Computed values

formula  space group  case  method  remark  result
hydroxylated wurtzite ZnO(0001), with 5.6 bridging OH per nm²  -  reaction O-SnMe3* + H2O → O-SnMe2(OH)* + CH4 (co-reactant's ligand exchange; following O-H* + SnMe4 → O-SnMe3* + CH4; the grafted Sn is bonded to one O of the surface), 1.08 nm² cell  rev-vdW-DF2//r2SCAN+rVV10  r2SCAN+rVV10 missed its lab check on barriers; a higher saddle may lie on the way; the barrier may be largely the molecule's release from another site; the polar slab has an unscreened field; the saddle covers only a later part of the step  activation barrier (from the adsorbed state) 1.26 eV; transition-state energy (relative to the separated reactants) 0.06 eV
isolated TiO2(101) slab of 6 cation layers cleaved from bulk anatase (I41/amd)  -  2 × 1 lateral supercell, no passivation, In_Ti ×2 and V_O ×1 per 39 Å² cell, dopants in the outermost cation plane  r2SCAN+rVV10  not checked against measurements; the k-mesh can miss a band edge  ionisation energy (face near the dopants) 7.07 eV; ionisation energy (far face) 7.67 eV; electron affinity (face near the dopants) 4.45 eV; electron affinity (far face) 5.05 eV; calculated band gap (counting any surface states) 2.62 eV
aluminum substituted on the zirconium site at the 180° domain wall on (100) in ferroelectric Pca2_1 ZrO2  -  defect at (0, 0, 0) of the nonpolar prototype cell, charge state -1, one per 51 Å² of a wall that preserves the tetragonal pattern and polar-layer registry and moves with each O staying in its cation tetrahedron  PBEsol on r2SCAN+rVV10 geometries  not checked against measurements; the fixed cell favours places midway through a step; depends on the cell's width; uncorrected for its images' field, which can attract the wall  highest overall climb for the wall to pass the defect (easier direction) 0.295 eV; highest overall climb for the wall to pass the defect (harder direction) 0.301 eV
amorphous indium gallium zinc oxide with an atomic ratio of In:Ga:Zn = 10:1:1  -  In atom (bonded to 5 O; 3.95 Å from the defect) at an O vacancy (charge +2; the missing O was bonded to 3 In and 1 Zn; nearest metals In at 2.0 Å, Zn at 2.2 Å, In at 2.2 Å, In at 2.9 Å and Zn at 3.1 Å)  LAK on r2SCAN geometries  such values missed their lab check, which had only other elements; a learned potential made the glass; includes a lasting rearrangement of the glass  quadrupole coupling C_Q of ¹¹⁵In -333 MHz
monoclinic HfO2  P2_1/c  Sn–Zr complex (Sn(Hf)–Zr(Hf)), charge -2, atom: Sn with 7 O at 2.14 to 2.60 Å, part of the defect  r2SCAN ΔSCF  such values missed their lab check, which had only other elements  core-level Sn 3d binding-energy shift (relative to Sn on Hf's site at charge 0) -2.37 eV; initial-state part of the Sn 3d shift (relative to Sn on Hf's site at charge 0) -2.18 eV; final-state (screening) part of the Sn 3d shift (relative to Sn on Hf's site at charge 0) -0.19 eV
reactant complex of the gas-phase abstraction Ru(cymene)(tmm) + F → Ru(cyclo[C(C(CH3)2)CHCHC(CH3)CHCH])(tmm) + HF  -  doublet; cymene: p-cymene, tmm: trimethylenemethane  r2SCAN-D4//ωB97X-D3(BJ)  not checked against measurements  enthalpy at 298 K relative to the separated reactants -235.3 kJ/mol
diamond cubic Si  Fd-3m  B–Se complex (B(Si)–Se(Si)), charge 0, spin 1/2, about Cs symmetry, nucleus: Si with 4 Si at 2.36 Å, 8.07 Å from the atom with the most spin, mean of 2 alike  PBEsol on HSE06 geometries  probably depends on the cell's size  net spin on the atom (in its Voronoi cell) 0.005 electrons
bare cubic TaN(100), distorted  -  intact adsorbed thiophene, coverage 0.65 per nm²  r2SCAN on r2SCAN+rVV10 geometries  the thin slab distorts; the surface is metastable, as it has a lower form  work function with the adsorbate 3.27 eV